Simulation summary

LAK on r2SCAN geometries run on a-In-Zn-O (cation ratio In:Zn = 5:1), In atom (bonded to 5 O; 2.43 Å from the defect) at an O vacancy with one H 3.7 Å away (charge -1; as H on metal; the missing O was bonded to 3 In; the metals nearest to the vacant site are In at 1.9 Å, In at 2.0 Å, In at 2.4 Å, In at 2.7 Å and Zn at 4.0 Å) (remark: such values missed their lab check, which had only other elements; a learned potential made the glass; the structure isn't a minimum in HSE06; it may ionize in a larger cell; metals trap two of the electrons, and in HSE06 such forms are almost never as stable as charge +1) finished: indium-115 quadrupolar coupling C_Q = 255 MHz
LAK on r2SCAN geometries run on amorphous In-Zn oxide (In:Zn = 2:1), In atom (bonded to 6 O; 3.75 Å from the defect) at an O vacancy (charge +2; the missing O was bonded to 4 In; nearest metals In at 2.1 Å, In at 2.3 Å, In at 2.5 Å, In at 2.6 Å and In at 3.3 Å) (remark: such values missed their lab check, which had only other elements; a learned potential made the glass) finished: indium-115 quadrupolar coupling C_Q = -133 MHz